DFT results

Calculations on La(CO3)(NO3) (P-6m2) with a learned potential, harmonic, on a structure that the potential relaxed and DFT didn't yield a wavenumber of the lowest-lying q = 0 optical phonon computed with an ML potential (negative for an unstable mode) of -64 cm⁻¹, a maximum phonon frequency at Γ from a machine-learned interatomic potential (no NAC) of 1537 cm⁻¹, a MLIP-predicted frequency of the softest cell-doubling mode (negative for an unstable mode) of -59 cm⁻¹, an imaginary soft-mode frequency from an ML potential (most negative value, 0 if none) of -64 cm⁻¹ and a highest phonon frequency from a machine-learned interatomic potential of 1611 cm⁻¹.